First-principles data

Q: What does DFT-r2SCAN give for an O atom (bonded to 2 In and 2 Zn; 2.71 Å from the defect) at an O vacancy (charge +2; the missing O was bonded to 1 In and 3 Zn; nearest metals In at 2.0 Å, Zn at 2.0 Å, Zn at 2.3 Å, Zn at 3.1 Å and Zn at 3.2 Å) in low-density a-InGaZnO$_{4}$ (ρ = 4.75 g/cm³) (remark: such values missed their lab check; a learned potential made the glass)?
A: The NQCC C_Q for ¹⁷O is -2.92 MHz and the asymmetry η$_{Q}$ of the quadrupole coupling tensor is 0.82.